HSE06 gives cubic AlCa3O (Pm-3m) an average DOS within approximately ±0.4 eV of the Fermi level of 0.455 states/eV per atom, a stiffness matrix element C11 of 19.23 GPa, a stiffness matrix element C12 of 69.58 GPa and a stiffness matrix element C44 of 50.06 GPa.

r²SCAN+SOC predicts that the (10-10) face of hexagonal InPd2La3Mg3 (P-62m) (13.0-Å-thick slab) has a vacuum work function of 2.77 eV.